Computed values

Formula  Space group  Case  Theory  Remark  Result
polar orthorhombic (Pca21) Hf0.5Zr0.5O2 with Mg on 3.12% of the cation sites and compensating vacancies on 1.56% of the O sites  -  (001) film at +1% biaxial strain, one quasi-random Zr16Hf15MgO63 cell  r2SCAN+rVV10  -  ⟨δ$_{polar}$⟩ of the anions from fluorite sites 0.262 Å
Nb segregated at the Σ5 (310)[001] symmetric tilt grain boundary in fcc Rh  -  Rh substitutional site, 0.6 Å off the boundary plane, 1 solute/0.91 nm²  DFT-r2SCAN  this method missed its lab check  E$_{seg}$ relative to a substitutional site in bulk Rh (negative if bound) 0.25 eV
2H-MoS2 (P63/mmc) with F on 6.25% of the S sites (2.3×10²¹ cm⁻³)  -  bulk layered crystal, periodic array of neutral dopants, at the undoped r2SCAN+rVV10 lattice, site symmetry m, no spin-orbit coupling  TASK on r2SCAN+rVV10 geometries  not checked against measurements; another form is close in energy, and other methods may prefer it  doping-induced valence band edge shift (aligned at the host cores) -0.047 eV; valence-band-edge spectral weight after doping 94 %; F-projected weight of the valence-band edge 0.6 %; VB edge exchange splitting (minority spin minus majority spin) 0.061 eV; doping-induced conduction band edge shift (aligned at the host cores) -0.010 eV; unfolded spectral weight of the conduction band minimum 82 %
(101) facet of SiO$_{2}$ in the α-cristobalite phase capped with 4.9 OCH$_{3}$ per nm²  -  surface O atom (bonded to Si, and to Al of the adsorbate; 1.5 Å below the adsorbate-free surface's top heavy atom) beside reacted AlCl3 (split into AlCl2 (on O) and CH3Cl (with CH3 from the slab, with no bond to the surface)), adsorbed at a surface density of 0.61 × 10¹⁴ per cm²  PBEsol ΔSCF on r2SCAN+rVV10 geometries  its lab check passed, but had no case like this; other products may be lower  E$_{B}$(O 1s) (adsorbate-free surface E$_{vac}$ = 0, calibrated to one experimental line) 536.03 eV; O 1s binding energy shift relative to the substrate peak -0.83 eV
Zr monomer at an A step (square microfacet) on Ru(0001)  -  -  r2SCAN+rVV10  this method missed its lab check on barriers; the slab's magnetism may be an artefact  terrace hopping barrier, upper terrace 0.324 eV; hop barrier for an adatom attached at the step's foot, moving along the step 0.561 eV; activation energy for hopping down over the step edge, starting at the upper edge 0.665 eV; E$_{ES}$ (hopping), descent saddle relative to terrace saddle 0.883 eV; energy barrier for an adatom at the upper step edge to descend by exchange with a step-edge atom 0.362 eV; Schwoebel barrier for exchange at the step edge (descent saddle less terrace saddle) 0.580 eV
gas-phase protolysis InCp + N$_{2}$H$_{4}$ → In(NH$_{2}$NH) + CpH  -  -  ωB97X-D3(BJ)  -  length of the newly formed In–N bond in the first product 2.09 Å; In–N Mayer bond order in the first product (new bond) 0.96; Hirshfeld charge of In in the first product 0.28 e; d(H–C) of the new bond in the second product 1.11 Å; Mayer bond order of the new H-C bond in the second product 0.92
Ni(111) with adsorbed CH$_{2}$CHCH$_{2}$O  -  -  rev-vdW-DF2  -  closest C(ads)–Ni(surf) contact 2.00 Å; closest O(ads)–Ni(surf) contact 1.93 Å; d$_{max}$(C-H) within the adsorbate 1.12 Å; d$_{max}$(C-C) within the adsorbate 1.52 Å; d(C–O) in the adsorbate 1.45 Å
clean (110)-oriented GaAs surface  -  O atom (bonded to 2 O) of intact adsorbed O3, adsorbed at a surface density of 0.74 × 10¹⁴ per cm²  PBEsol ΔSCF on r2SCAN+rVV10 geometries  not checked against measurements; at best metastable, as a reacted form is lower; a bond of the surface opens; less sure, as electrons probably drifted into a level that the hole pulls down  ΔBE O 1s (ref. O bonded to 2 O in gas-phase O$_{3}$) -9.04 eV
amorphous mixed oxide of indium, gallium and zinc in the atomic proportions 2:1:2  -  In atom (bonded to 5 O; to 4 O without the defect; 3.13 Å from the defect) at an O vacancy (charge +2; the missing O was bonded to 1 In, 1 Ga and 2 Zn; nearest metals Ga at 2.1 Å, Zn at 2.4 Å, In at 2.6 Å, Zn at 2.8 Å and In at 3.1 Å)  HSE06 on r2SCAN geometries  such values missed their lab check, which had only other elements; a learned potential made the glass; includes a lasting rearrangement of the glass  quadrupole coupling constant C_Q of ¹¹⁵In 202 MHz
magnesium oxide  -  Re substituting for Mg (Re$_{\mathrm{Mg}}$), lowest formation energy configuration for each q  DD-r2SCAN  not checked against measurements  Ω$_{rel}$ at q = 0 3.8 Å^3
HF$_{2}$⁻-induced splitting of Zr(OH)$_{3}$-OZr(OH)$_{3}$ (ZrO$_{2}$ model cluster) at its Zr–O bond under aqueous conditions  -  1 M etchant, 3 more waters treated explicitly, bond from the metal to the incoming group forms first  r2SCAN-D4/SMD//B3LYP-D4  this method missed its lab check; includes the metal's uptake of water; the metal may hold too few waters; forms with a further bridge, which can be much lower, were left out  free energy of the pre-reaction complex with respect to the isolated reactants at 25 °C -60.2 kJ/mol; free energy of the Zr–F bond-forming transition state TS1 relative to the isolated reactants at 25 °C -43.4 kJ/mol; ΔG for forming the first intermediate, with the bond unbroken and a new non-water ligand on the metal, from the separate reactants at 25 °C -111.9 kJ/mol; free energy of the second transition state (formation of the Zr–F bond) relative to the isolated reactants at 25 °C -80.4 kJ/mol; Gibbs free energy of the second intermediate (bond intact, new non-water ligand on the metal) relative to the separated reactants at 25 °C -145.9 kJ/mol; Gibbs energy of the third transition state relative to the separated reactants (Zr-O forms and Zr-O breaks, 25 °C) -103.1 kJ/mol
the gas-phase abstraction Rh(cod)Cp + F → Rh(cyclo[CH2CH2CHCHCH2CHCHCH])Cp + HF  -  cod: 1,5-cyclooctadiene  ωB97M-V//ωB97X-D3(BJ)  this method missed its lab check on activation energies  activation enthalpy at 298 K relative to the separated reactants on the doublet surface -135.2 kJ/mol
monoclinic ZrO2  P21/c  C on O's site next to Si on Zr's site, charge +3, spin 1/2, on the O site with 3 Zr at a mean 2.09 Å, about C1 symmetry, nucleus: Zr with 7 O at 2.03 to 2.35 Å, 3.37 Å from the atom with the most spin  r2SCAN on HSE06 geometries  the isotropic part lacks core polarization; in a test radical the isotropic part was over 25% off the all-electron value  axial hyperfine parameter b of ⁹¹Zr (defined by A∥ = a + 2b) -1.02 MHz
amorphous In-Zn oxide (In:Zn = 1:3)  -  Zn atom (bonded to 5 O; 3.04 Å from the defect) at an O vacancy holding two H (charge +2; as one H on metal and a hydroxyl; the missing O was bonded to 1 In and 3 Zn; nearest metals In at 1.9 Å, Zn at 2.2 Å, Zn at 2.2 Å, Zn at 2.3 Å and In at 3.3 Å)  DFT-r2SCAN  such values missed their lab check; a learned potential made the glass  zinc-67 quadrupolar coupling C_Q -14.9 MHz; quadrupole asymmetry parameter η 0.60
H2 adsorbed on Si-terminated tetragonal MoSi2(112) precovered with 8.1 Cl per nm²  -  1.24 nm² cell  RPBE//rev-vdW-DF2  the same calculation in rev-vdW-DF2 missed its lab check on clean surfaces; the surface itself rearranges; the layer rearranges into a lower form than its reference; may include a further rebuilding of the surface  adsorption energy (negative values indicate binding) 0.02 eV; change in E$_{ads}$ with respect to the pristine surface (positive = less strongly bound) 0.00 eV
amorphous mixed oxide of indium, gallium and zinc in the atomic proportions 4:1:1  -  O atom (neighbours Zn at 1.97 Å (which has 4 O), In at 2.09 Å (5 O), In at 2.09 Å (3 O); 3.5 Å from the defect) at an O vacancy with one H 4.2 Å away (charge 0; as H on metal; the missing O was bonded to 1 In and 2 Ga; the metals nearest to the vacant site are In at 1.9 Å, Zn at 2.0 Å, In at 2.4 Å, In at 2.5 Å and Ga at 3.4 Å)  DFT-r2SCAN  a learned potential made the glass; the structure isn't a minimum in HSE06; this form is never the stable one in HSE06  s-like net spin within the atom's PAW radius 0.004 electrons; p contribution to the atom's net spin in its projector augmented-wave (PAW) sphere 0.063 electrons
amorphous mixed oxide of indium, gallium and zinc in the atomic proportions 2:1:3  -  O atom (bonded to 1 In and 3 Zn; 2.78 Å from the defect) at interstitial H (charge -1; as a hydroxyl; nearest metals Zn at 2.3 Å, Zn at 2.4 Å, Ga at 2.7 Å, Zn at 2.9 Å and Ga at 3.0 Å)  HSE06 on r2SCAN geometries  such values missed their lab check; a learned potential made the glass; it may ionize in a larger cell; metals trap two of the electrons, and in HSE06 such forms are almost never as stable as charge +1  ¹⁷O quadrupole coupling constant (C_Q) 2.64 MHz
amorphous Ga-Zn-O with Ga:Zn = 2:1  -  O atom (of a hydroxyl; neighbours Zn at 2.03 Å (which has 4 O), Ga at 2.09 Å (5 O), Zn at 2.09 Å (4 O); H at 0.973 Å; 0.97 Å from the defect) at interstitial H (charge +1; as a hydroxyl; nearest metals Ga at 2.3 Å, Zn at 2.5 Å, Zn at 2.5 Å, Ga at 2.9 Å and Ga at 3.1 Å), 1 eV broadening applied, energy calibrant: measured ZnO peak  r2SCAN with a full core hole  such values missed their lab check; a learned potential made the glass  O K-edge absorption onset at a cross section of 0.25 Mb 533.84 eV; centre of gravity of the oxygen K-edge X-ray absorption spectrum over 528–548 eV 539.45 eV; O K-edge XANES peak energy (peak 1 of 3) 536.3 eV; O K-edge photoabsorption peak location (no. 2 of 3) 539.7 eV; O K-edge XANES peak position (peak 3 of 3) 545.4 eV
zinc-blende InP  F-43m  Bi on In's site, net spin 1 μB at charge +1 and 0 μB at charge 0  DFT-r2SCAN  such energies were too low in their lab check  vertical luminescence energy for conduction-band electron capture, initial defect charge +1 0.38 eV; Franck-Condon photoionization energy for electron release from charge 0 0.66 eV; vertical emission energy for radiative capture of a hole by the defect in charge state 0 0.37 eV; E$_{abs}$ for hole photoemission to the valence band from q = +1 (vertical) 0.65 eV
O-vacancy defect in a-In-Ga-Sn-O of metal composition In:Ga:Sn = 4:1:1 (atomic)  -  per-site values, averaged  HISS  a learned potential made the glass; leaves out levels buried in the valence band, so may be too shallow; some of its traps are shallow in r2SCAN, and may ionise in a larger cell  E$_{d}$ − E$_{C}$ (filled KS defect level), q = 0 -1.39 eV
rutile germania  P4$_{2}$/mnm  Hg substituting for Ge (Hg$_{\mathrm{Ge}}$), N↑ − N↓ equivalent to 2 μB at q = 0 and 1 μB at q = -1  r2SCAN + one-dimensional multiphonon theory with HSE06 coupling  other routes probably dominate; such values missed their lab check badly, and real capture can be far faster  σ$_{p}$ (direct multiphonon, 300 K, q = -1) 1e-21 cm²
interstitial H in amorphous In2O3 (in cells of 150 atoms)  -  mean over sites  DFT-HSE06  a learned potential made the glass; not checked against measurements  lowest single-step proton hopping barrier between O atoms, charge state +1 0.78 eV
one C atom on free-standing graphene with a six-atom hole (one ring) whose 6 rim atoms are replaced by N  -  -  rev-vdW-DF2 on r2SCAN+rVV10 geometries  barely checked against measurements  energy of the most stable site referenced to the pristine-sheet adatom -3.09 eV
germanium  -  substitutional Ir impurity (Ir$_{\mathrm{Ge}}$), lowest formation energy configuration for each q  DFT-HSE06  -  minimum principal component of the elastic dipole tensor for q = 0 (positive = expansive) -4.5 eV; intermediate principal elastic dipole component, charge 0 (sign convention: positive = expansive) -3.6 eV; largest principal value of the elastic dipole tensor in charge state 0 (positive for lattice expansion) 3.3 eV
V_O–F complex near the o-Hf$_{0.5}$Zr$_{0.5}$O$_{2}$(100)/a-Al$_{2}$O$_{3}$ interface  -  at a depth of 0.0 Å in amorphous Al$_{2}$O$_{3}$ from interface 1  DFT-HSE06  one site in one model; this method missed its lab check  isotropic 91Zr hyperfine parameter at the most spin-polarized atom in charge state 0 -21.0 MHz
2×2 Al adatom structure of clean AlN(000$\bar{1}$)  -  reaction GaCl3(g) → GaCl2* + Cl* (dissociative adsorption; GaCl2 goes to the N rest atom and Cl to the Al adatom) at an adatom and the nearest rest atom (bare Al and bare N), 1.00 nm² slab cell  RPBE//r2SCAN+rVV10  r2SCAN+rVV10 missed its lab check on barriers  energy barrier measured from the adsorbed state 0.24 eV; transition-state energy relative to the separated reactants -3.66 eV
amorphous Ga-Zn-O with Ga:Zn = 1:2  -  Zn atom (bonded to 4 O at 1.91 to 2.10 Å), pristine, quenched model 6  LAK on r2SCAN geometries  such values missed their lab check; a learned potential made the glass  zinc-67 quadrupolar coupling C_Q 18.7 MHz
gaseous PdH(hfac)  -  name: (hexafluoroacetylacetonato)hydridopalladium  binary-encounter-Bethe (BEB) theory on Hartree-Fock orbitals with an ωB97M-V threshold  not checked against measurements  total electron-impact ionization cross section at 10 eV 0.0410 Å²; total electron-impact ionization cross section at 12 eV 0.301 Å²; total electron-impact ionization cross section at 15 eV 1.06 Å²; total electron-impact ionization cross section at 20 eV 3.35 Å²; total electron-impact ionization cross section at 30 eV 9.16 Å²; total electron-impact ionization cross section at 50 eV 15.8 Å²
gas-phase formation of B(CH$_{2}$CH$_{3}$)$_{3}$ and Zn(C$_{2}$H$_{5}$)(CH$_{3}$) from B(CH$_{2}$CH$_{3}$)$_{2}$(CH$_{3}$) and Zn(C$_{2}$H$_{5}$)$_{2}$ via ligand exchange  -  -  ωB97X-D3(BJ)  -  singlet TS entropy with respect to the isolated reactants (step 1 of 2, 298 K, 1 bar) -211.3 J/(mol K); ZPE contribution to ΔH‡ referenced to infinitely separated reactants (singlet channel, step 1 of 2) 9.5 kJ/mol
surface Co(CO)$_{3}$(NO) splitting into Co(CO)$_{2}$(NO) and CO, all adsorbed, on Co/Si-terminated CoSi(100) precovered with 5.1 CH$_{3}$ per nm²  -  simulation cell of 1.17 nm² in the surface plane  harmonic transition-state theory on rev-vdW-DF2  this method missed its lab check on clean surfaces' barriers; the surface itself rearranges; the layer rearranges into a higher form than its reference, and a lower one may exist; an adsorbed state may be short-lived; the barrier may be too high, as the path starts above the reactants' lowest state; may be too fast, as any rise to the separated fragments isn't counted  log₁₀ of the forward rate constant k$_{f}$ (s⁻¹) at 200 °C 3.6; log₁₀ of the forward rate constant k$_{f}$ (s⁻¹) at 300 °C 5.1; log₁₀ of the forward rate constant k$_{f}$ (s⁻¹) at 400 °C 6.2
4H-silicon carbide  P6$_{3}$mc  Al–Be defect pair (Al$_{\mathrm{Si}}$–Be$_{\mathrm{Si}}$), 4H polytype, charge -1, spin 1, on the hexagonal site of Si and the hexagonal site of Si, about C1 symmetry, nucleus: Al with 4 C at 1.96 to 2.01 Å, part of the defect, 3.63 Å from the atom with the most spin  DD-PBE0 on HSE06 geometries  the ground state is unsure; rough, as it's sensitive to the k-mesh; the isotropic part lacks core polarization  ²⁷Al isotropic hyperfine coupling constant -9.66 MHz; ²⁷Al anisotropic hyperfine constant b (A∥ = a + 2b) 4.59 MHz
reaction H₂O₂ + Al(OH)₂(NHAlCl₂(H₂O))(H₂O) → AlCl₂(OOH)(H₂O) + Al(OH)₂(NH₂)(H₂O) in water  -  purely implicit solvation in pure water, undissociated molecules at 1 M  DLPNO-CCSD(T)/CBS//B3LYP-D4 plus ωB97M-V/SMD solvation  checked against only a few measurements  ΔG at 25 °C -13.0 kJ/mol